{"formula": "OH-terminated m-HfO₂(1̄11) (terminal OH: 2.3 nm⁻², bridging OH: 2.3 nm⁻²)", "case": "surface O atom (bonded to Hf, and to Hf of the adsorbate; accepting an H bond from O; level with the adsorbate-free surface's top heavy atom) beside the adsorbed product of the step O-H* + HfCp(NMe2)3 → O-Hf(C5H5)(NMe2)2* + HNMe2, coverage 0.76 × 10¹⁴ cm⁻²", "xc": "r²SCAN ΔSCF on r²SCAN+rVV10 geometries", "remark": "its lab check passed, but had no case like this; the product may have lower forms", "core-level O 1s binding energy (from the vacuum level of the adsorbate-free surface, calibrated to one measured line) [eV]": 534.75, "core-level O 1s binding-energy shift (relative to the substrate's own line) [eV]": -0.46, "initial-state part of the O 1s shift (relative to the substrate's own line) [eV]": -0.45, "final-state (screening) part of the O 1s shift (relative to the substrate's own line) [eV]": -0.01}
{"formula": "pristine InP(110)", "case": "O atom (bonded to P and 2 In of the surface) of reacted O3 (split into 3 × O (on In and P)), coverage 0.68 × 10¹⁴ cm⁻²", "xc": "r²SCAN ΔSCF on r²SCAN+rVV10 geometries", "remark": "its lab check passed, but had no case like this; other products may be lower", "core-level O 1s binding energy (from the vacuum level of the adsorbate-free surface, calibrated to one measured line) [eV]": 535.73}
{"formula": "SiO₂(101) (α-cristobalite, single SiOH: 4.9 nm⁻²)", "case": "O atom (in Cl3H2HfO3Zr; bonded to Zr and Hf) of the adsorbed product of the step Hf-O-H* + ZrCl4 → Hf-O-ZrCl3* + HCl (earlier: HfCl4 binds at O-H and loses Cl as HCl, then H2O replaces the grafted group's Cl with OH, releasing HCl (three times)), coverage 0.61 × 10¹⁴ cm⁻²", "xc": "r²SCAN ΔSCF on r²SCAN+rVV10 geometries", "remark": "its lab check passed, but had no case like this; the product may have lower forms", "core-level O 1s binding energy (from the vacuum level of the adsorbate-free surface, calibrated to one measured line) [eV]": 536.43, "core-level O 1s binding-energy shift (relative to the substrate's own line) [eV]": -1.54, "initial-state part of the O 1s shift (relative to the substrate's own line) [eV]": -0.34, "final-state (screening) part of the O 1s shift (relative to the substrate's own line) [eV]": -1.20}
{"formula": "(111)-oriented bixbyite In₂O₃ with a bare surface", "xc": "r²SCAN ΔSCF on r²SCAN+rVV10 geometries", "core-level O 1s binding energy (interior line, about 4 Å deep, from the vacuum level, calibrated to one measured line) [eV]": 534.94}